First-principles data

attack of HCl in water that splits the Ga–O bond of the anionic gallium silicate model cluster [Ga(OH)$_3$–OSi(OH)$_3$]⁻, with 3 extra waters treated explicitly, 1 mol L⁻¹ preassembled etchant, metal first coordinates the incoming group; ωB97M-V/SMD//B3LYP-D4 (remark: this method missed its lab check; includes the metal's uptake of water; the metal may hold too few waters; forms with a further bridge, which can be much lower, were left out); G(reactant complex) − G(separated reactants) at 25 °C -35.7 kJ mol⁻¹; free energy at 25 °C of the intermediate with the bond unbroken and a new non-aqua ligand on the metal centre, relative to the isolated reactants -47.9 kJ mol⁻¹; ΔG$_{TS2}$ (Ga-O breaking + H transfer, T = 25 °C, relative to the free reactants) -4.1 kJ mol⁻¹; G$_{rel}$ of the product complex (25 °C, reference: infinitely separated reactants) -35.0 kJ mol⁻¹
aqueous-phase reaction of HF, aided by H$_3$O⁺, with the silicon nitride model compound Si(NHSiH$_3$)F$_2$-NHSiH$_3$ to break the Si–N bond, 3 extra explicit H2O, [preassociated etchant] = 1 M, associative mechanism; ωB97M-V/SMD//B3LYP-D4 (remark: this method missed its lab check); G(reactant complex) − G(separated reactants) at 25 °C 31.6 kJ mol⁻¹; G$_{rel}$ of the 1st intermediate (adduct, T = 25 °C, referenced to separated reactants) 33.4 kJ mol⁻¹; Gibbs free energy change from the separated reactants to the second intermediate, an adduct, at 25 °C -13.0 kJ mol⁻¹; Gibbs free energy change at 25 °C from the isolated reactants to the third transition state (transfer of hydrogen) 9.7 kJ mol⁻¹; G(INT3, adduct) − G(separated reactants) at 25 °C -10.5 kJ mol⁻¹; Gibbs free energy of the fourth intermediate (adduct) relative to the separated reactants at 25 °C -75.1 kJ mol⁻¹
H$_3$PO$_4$-mediated Si–N bond cleavage in the Si(NH$_2$)$_3$-NH$_2$ cluster model of SiN_x in water, with 3 extra explicit water molecules and 1 M etchant, via an associative route; DLPNO-CCSD(T)/CBS//B3LYP-D4 plus ωB97M-V/SMD solvation (remark: this method missed its lab check); G(reactant complex) − G(separated reactants) at 25 °C -6.7 kJ mol⁻¹; ΔG‡(TS1) vs. separated reactants (Si–O formation + H transfer, 25 °C) 8.0 kJ mol⁻¹; G$_{rel}$ of the 1st intermediate (adduct, T = 25 °C, referenced to separated reactants) -79.1 kJ mol⁻¹; Gibbs free energy change from the separated reactants to the second intermediate, an adduct, at 25 °C -78.6 kJ mol⁻¹; relative Gibbs energy of TS2 (2 H transfers, 25 °C, separated reactants = 0) -39.2 kJ mol⁻¹; G(INT3, adduct) − G(separated reactants) at 25 °C -55.3 kJ mol⁻¹
hydrolysis of the Zr–O bond in the ZrO$_2$ cluster model Zr(OH)$_3$-OZr(OH)$_3$ by H2O in aqueous solution, hydrolysis in pure water, 3 additional explicit water molecules; ωB97M-V/SMD//B3LYP-D4 (remark: this method missed its lab check; includes the metal's uptake of water; the metal may hold too few waters; forms with a further bridge, which can be much lower, were left out); G(reactant complex) − G(separated reactants) at 25 °C -67.2 kJ mol⁻¹; Gibbs free energy of activation for Zr–O bond cleavage at 25 °C relative to the separated reactants -12.7 kJ mol⁻¹; G$_{rel}$ of the product complex (25 °C, reference: infinitely separated reactants) -14.3 kJ mol⁻¹